Simulation summary

1. Cl-capped Ge(100)-(2×1) dimer surface, one Cl per dimer atom, after F substitution of 0.8 Cl per square nanometre, reaction Cl(surface) + 1/2 F2(g) → F(surface) + 1/2 Cl2(g), 1.28 nm² cell: HSE06//r2SCAN+rVV10 (remark: r2SCAN+rVV10 missed its lab check on metals) mean energy change of the reaction on going from zero to this coverage -1.59 eV
2. initially bare Rh(100), after adsorbing 0.9 F per nm², reaction 1/2 F2(g) → F(surface), 1.15 nm² cell: rev-vdW-DF2//r2SCAN+rVV10 (remark: r2SCAN+rVV10 missed its lab check) mean energy change of the reaction on going from zero to this coverage -2.83 eV